H<sub>2</sub>MoO<sub>3</sub>Cl<sub>2</sub> (Pmn2<sub>1</sub>, #31), tantalum incorporated on the molybdenum sublattice (Ta<sub>Mo</sub>), 1 in 4 | GW (G0W0@r2SCAN) | calculated E<sub>gap</sub> (HOMO-LUMO) 2.405 eV
In<sub>2</sub>AsSb (Pm, #6) | HSE06 | calculated E<sub>gap</sub> (HOMO-LUMO) 0.053 eV
SrSiO3 (Pm-3m), Mo substituting for Si, 1 in 8 | HSE06 (remark: doubtful: the run may have ended in a false, metastable or unconverged electronic or spin state) | calculated E<sub>gap</sub> (HOMO-LUMO) 1.647 eV
ZnVF<sub>5</sub> (C2/c, #15), neutral fluorine-site vacancy (v<sub>F</sub>) (site 2 of 3), 28-atom cell | HSE06 | calculated E<sub>gap</sub> (HOMO-LUMO) 1.003 eV | total spin moment m<sub>s</sub> of the cell 9 Bohr magnetons | maximum atom-resolved spin moment 2.681 Bohr magnetons
LiSnAs (R-3m) | r2SCANh | calculated E<sub>gap</sub> (HOMO-LUMO) 0.179 eV
WMo<sub>3</sub>S<sub>4</sub>Se<sub>4</sub> (P-6m2, #187), neutral antisite selenium on the molybdenum sublattice (Se<sub>Mo</sub>) (next to 6 S), 36-atom cell | TM | calculated E<sub>gap</sub> (HOMO-LUMO) 0.000 eV
Cs2LiMnO4 (Cmc21), Fe substituting for Mn, 1 in 4 | PBEsol | calculated E<sub>gap</sub> (HOMO-LUMO) 0.485 eV
Hg2SeTe (R3m) | optB88-vdW | calculated E<sub>gap</sub> (HOMO-LUMO) 0.000 eV
In5N2P3 (Cm), neutral In vacancy (site 2 of 5), 30-atom cell | r2SCAN+D3(BJ)-ATM | calculated E<sub>gap</sub> (HOMO-LUMO) 0.000 eV
In<sub>3</sub>P<sub>2</sub>As (Pmm2, #25), neutral phosphorus-site vacancy (V<sub>P</sub>) (site 1 of 3), 24-atom cell | PBEsol | calculated E<sub>gap</sub> (HOMO-LUMO) 0.000 eV
InGa<sub>2</sub>AsSb<sub>2</sub> (Imm2, #44) | WC | calculated E<sub>gap</sub> (HOMO-LUMO) 0.048 eV
LiGaI4 (I-4), neutral Ga vacancy, 48-atom cell | HSE06 | calculated E<sub>gap</sub> (HOMO-LUMO) 1.269 eV | total spin moment m<sub>s</sub> of the cell 1 Bohr magnetons | maximum atom-resolved spin moment 0.335 Bohr magnetons
FeSi-type RuGe | TPSS | calculated E<sub>gap</sub> (HOMO-LUMO) 0.146 eV
NaCdSb (P4/nmm, #129) | PBEsol | calculated E<sub>gap</sub> (HOMO-LUMO) 0.159 eV | calculated max. energy gap near E<sub>F</sub> 0.210 eV
Sr<sub>2</sub>Ta<sub>2</sub>O<sub>7</sub> (Cmcm, #63), arsenic incorporated on the oxygen sublattice (As<sub>O</sub>) (site 4 of 5), 1 in 28 | r2SCAN0 | calculated E<sub>gap</sub> (HOMO-LUMO) 2.606 eV | total spin moment m<sub>s</sub> of the cell 1 Bohr magnetons | maximum atom-resolved spin moment 0.467 Bohr magnetons
W<sub>2</sub>Mo<sub>2</sub>STe<sub>7</sub> (P1, #1), neutral hydrogen interstitial defect (H<sub>i</sub>), 24-atom cell | r2SCAN | calculated E<sub>gap</sub> (HOMO-LUMO) 0.000 eV
Sr<sub>4</sub>Hf<sub>3</sub>ZrO<sub>12</sub> (P-1, #2), potassium incorporated on the strontium sublattice (K<sub>Sr</sub>) (site 2 of 2), 1 in 8 | DD-r2SCANH | calculated E<sub>gap</sub> (HOMO-LUMO) 0.000 eV | total spin moment m<sub>s</sub> of the cell 1 Bohr magnetons | maximum atom-resolved spin moment 0.133 Bohr magnetons
pyrite-type PdN<sub>2</sub> (Pa-3, #205), cobalt incorporated on the palladium sublattice (Co<sub>Pd</sub>), 1 in 16 | PBEsol | calculated E<sub>gap</sub> (HOMO-LUMO) 0.000 eV
NaSr<sub>2</sub>RuO<sub>6</sub> (P2<sub>1</sub>/c, #14), neutral ruthenium-site vacancy (V<sub>Ru</sub>), 40-atom cell | PBEsol | calculated E<sub>gap</sub> (HOMO-LUMO) 0.000 eV
double perovskite Ca<sub>2</sub>FeSbO<sub>6</sub>, neutral calcium-site vacancy (V<sub>Ca</sub>), 40-atom cell | DD-RSH-CAM (remark: not the ground state) | calculated E<sub>gap</sub> (HOMO-LUMO) 1.715 eV | total spin moment m<sub>s</sub> of the cell 18 Bohr magnetons | maximum atom-resolved spin moment 4.380 Bohr magnetons
Pb<sub>2</sub>SeTe (Pmmn, #59), neutral antisite lead on the tellurium sublattice (Pb<sub>Te</sub>), 32-atom cell | SCAN | calculated E<sub>gap</sub> (HOMO-LUMO) 0.000 eV
Ga4AlAs3Sb2 (Cm), neutral As vacancy (next to 1 Al and 3 Ga), 30-atom cell | r2SCAN | calculated E<sub>gap</sub> (HOMO-LUMO) 0.000 eV
InGa2As3 (Pmm2) | vdW-DF2 | calculated E<sub>gap</sub> (HOMO-LUMO) 0.037 eV
CdZn<sub>3</sub>S<sub>3</sub>Te (Cm, #8) | LDA | calculated E<sub>gap</sub> (HOMO-LUMO) 0.079 eV
InAs, neutral indium-site vacancy (V<sub>In</sub>), 32-atom cell | r2SCAN (remark: doubtful: the moment doesn't fit the electron count, so bands are partly filled on this k-mesh) | calculated E<sub>gap</sub> (HOMO-LUMO) 0.000 eV
AgInTe<sub>2</sub> (I-42d, #122), tungsten incorporated on the indium sublattice (W<sub>In</sub>), 1 in 8 | MS0 | calculated E<sub>gap</sub> (HOMO-LUMO) 0.000 eV
TaP (I41md), neutral C interstitial, 36-atom cell | PBEsol | calculated E<sub>gap</sub> (HOMO-LUMO) 0.000 eV
NaNdTiO<sub>4</sub> (P4/nmm, #129) | HSE06 | calculated E<sub>gap</sub> (HOMO-LUMO) 4.062 eV | maximum atom-resolved spin moment 2.830 Bohr magnetons
Mg2Ag4Ga2OF13 (P1), close pair | PBE0 | calculated E<sub>gap</sub> (HOMO-LUMO) 1.976 eV | total spin moment m<sub>s</sub> of the cell 2 Bohr magnetons | maximum atom-resolved spin moment 0.598 Bohr magnetons
ZrS2 (P63mc), Sb substituting for Zr, 1 in 8 | HSE06+D3(BJ) | calculated E<sub>gap</sub> (HOMO-LUMO) 0.000 eV
MgHg3Se2Te2 (Pmm2), neutral Cu interstitial, 32-atom cell | r2SCAN | calculated E<sub>gap</sub> (HOMO-LUMO) 0.000 eV
HfSiC<sub>2</sub> (P-4m2, #115) | PBEsol | calculated E<sub>gap</sub> (HOMO-LUMO) 0.000 eV